Compound  System  Method  Remark  Si 2p3/2 binding energy (referenced to the vacuum level of the adsorbate-free surface, calibrated to one measured line) [eV]  Silicon 2p3/2 core-electron binding energy shift (ΔCEBE) from the same level in the substrate [eV]  Initial-state contribution to the substrate-referenced silicon 2p3/2 binding-energy shift [eV]  Screening component of the substrate-referenced silicon 2p3/2 binding-energy shift [eV]
Si(111), with one F on each top Si atom  surface Si atom (bonded to 3 Si, and to Cl of the adsorbate; 1.6 Å below the adsorbate-free surface's top heavy atom) beside reacted BCl3 (split into BCl2F (with F from the slab, with no bond to the surface) and Cl (on Si)), coverage 0.87 per nm²  r2SCAN ΔSCF on r2SCAN+rVV10 geometries  its lab check passed, but had no case like this; an idealized termination; other products may be lower  106.69  0.71  0.44  0.27